Calculated properties

## aqueous [Sn(HO2)2(OH)4]²⁻ ion, octahedral, singlet, ligand bound by 2 O, protonated at O ×2; ligand, in any protonation state: peroxide
B3LYP-D4/C-PCM with no outer waters results
minimum Sn–O_ligand bond length: 2.138 Å
longest bond length from Sn to the ligand's O: 2.180 Å
shortest bond distance r(Sn–OH): 2.056 Å
longest Sn–OH bond length: 2.103 Å